{"formula": "MgSn₄Se₅", "sg": "C2/m, no. 12", "case": "I dopant on a Se site (I_{Se}) (site 2 of 3), 1 out of 15", "xc": "r²SCAN", "remark": "doubtful: the cells may differ in a second way, such as a distortion that only some of them made, so their differences needn't come from the stated change", "substitution energy [eV]": 0.81}
{"formula": "zinc-blende InSb", "sg": "F4̄3m, no. 216", "case": "Hg dopant on an In site (Hg_{In}), 1 out of 16", "xc": "GGA-PBEsol", "substitution energy [eV]": 0.51}
{"formula": "thortveitite-type Sc₂Ge₂O₇", "sg": "C2/m, no. 12", "case": "Sn dopant on a Ge site (Sn_{Ge}), 1 out of 6", "xc": "r2SCAN+D3(BJ)-ATM", "substitution energy [eV]": 1.05}
{"formula": "BaTl₂S₂", "sg": "R3̄m, no. 166", "case": "Zn dopant on a Tl site (Zn_{Tl}), 1 out of 14", "xc": "r2SCAN+rVV10", "substitution energy [eV]": 0.96}
{"formula": "MgZnSe₂", "sg": "Pmc2₁, no. 26", "case": "P dopant on a Se site (P_{Se}) (site 2 of 2), 1 out of 16", "xc": "r²SCAN", "substitution energy [eV]": 2.62}
{"formula": "Mg2CdZnS4", "sg": "I-42m", "case": "Sb substituting for Cd, 1 in 5", "xc": "HSE", "substitution energy [eV]": 3.35}
{"formula": "Pb₈S₇Se", "sg": "Cmmm, no. 65", "case": "P dopant on a S site (P_{S}) (site 2 of 3), 1 out of 14", "xc": "optB88-vdW", "remark": "doubtful: it includes the strain energy of another functional's geometry", "substitution energy [eV]": 2.07}
{"formula": "Mg₂WMoO₆", "sg": "R3, no. 146", "case": "Ca dopant on a Mg site (Ca_{Mg}) (site 1 of 2), 1 out of 8", "xc": "r²SCAN", "substitution energy [eV]": -0.85}
{"formula": "B11 TiAu", "sg": "P4/nmm, no. 129", "case": "Mo dopant on a Ti site (Mo_{Ti}), 1 out of 16", "xc": "HSE", "substitution energy [eV]": 1.33}
{"formula": "Pt₂Ga₂Al", "sg": "P3̄m1, no. 164", "case": "Sn dopant on a Ga site (Sn_{Ga}), 1 out of 18", "xc": "PET-OMat-S (machine-learned potential)", "substitution energy [eV]": 0.59}
{"formula": "In₈P₅Sb₃", "sg": "Pm, no. 6", "case": "Te dopant on a Sb site (Te_{Sb}) (site 1 of 3), 1 out of 6", "xc": "GGA-PBEsol", "substitution energy [eV]": -0.13}
{"formula": "Cd₃HgTe₄", "sg": "I4̄2m, no. 121", "case": "Se dopant on a Te site (Se_{Te}), 1 out of 16", "xc": "optPBE-vdW", "remark": "doubtful: it includes the strain energy of another functional's geometry", "substitution energy [eV]": -0.22}
{"formula": "Bi3SbSe3Te3", "sg": "Cm", "case": "Sn substituting for Bi (site 1 of 3), 1 in 12", "xc": "r2SCAN+D3(BJ)", "substitution energy [eV]": 0.38}
{"formula": "Ta₃FeS₆", "sg": "P6₃22, no. 182", "case": "Ru dopant on a Fe site (Ru_{Fe}), 1 out of 4", "xc": "PET-OMat-S (machine-learned potential)", "substitution energy [eV]": 0.08}
{"formula": "ScZr₉In₂", "sg": "P4/mmm, no. 123", "case": "Sn dopant on an In site (Sn_{In}), 1 out of 4", "xc": "MS-B86bl", "remark": "doubtful: it includes the strain energy of another functional's geometry", "substitution energy [eV]": -0.54}
{"formula": "Sr₂NbO₄", "sg": "I4/mmm, no. 139", "case": "Zr dopant on a Nb site (Zr_{Nb}), 1 out of 5", "xc": "r²SCAN", "substitution energy [eV]": -2.33}
{"formula": "RuIr3", "sg": "C2/m", "case": "In substituting for Ir (site 3 of 3), 1 in 24", "xc": "r²SCAN", "substitution energy [eV]": 0.51}
{"formula": "LiAlSi₂O₆", "sg": "C222, no. 21", "case": "S dopant on an O site (S_{O}) (3-fold site), 1 out of 18", "xc": "GGA-PBEsol", "substitution energy [eV]": 3.91}
{"formula": "Ca3MgN", "sg": "Pm-3m", "case": "Bi substituting for Mg, 1 in 8", "xc": "TM", "remark": "doubtful: it includes the strain energy of another functional's geometry", "substitution energy [eV]": -2.48}
{"formula": "Mg₂SiO₄", "sg": "P3̄m1, no. 164", "case": "Nb dopant on a Si site (Nb_{Si}), 1 out of 6", "xc": "r²SCAN", "remark": "doubtful: the run may have ended in a false, metastable or unconverged electronic or spin state", "substitution energy [eV]": 3.19}
{"formula": "hexagonal TiB₂", "case": "Re dopant on a Ti site (Re_{Ti}), 1 out of 8", "xc": "PET-MAD-S 1.6 (machine-learned potential)", "substitution energy [eV]": 2.87}
{"formula": "GeSi₇", "sg": "P4̄m2, no. 115", "case": "Sb dopant on a Ge site (Sb_{Ge}), 1 out of 4", "xc": "r2SCAN+SOC", "substitution energy [eV]": 1.05}
{"formula": "SnGe₄Si", "sg": "P1, no. 1", "case": "In dopant on a Sn site (In_{Sn}) (next to 2 Ge and 2 Si), 1 out of 4", "xc": "GGA-PBEsol", "substitution energy [eV]": 0.46}
{"formula": "TaCuZn₂", "sg": "P4mm, no. 99", "case": "Hg dopant on a Zn site (Hg_{Zn}) (next to 4 Ta and 8 Zn), 1 out of 16", "xc": "r²SCAN", "substitution energy [eV]": 0.78}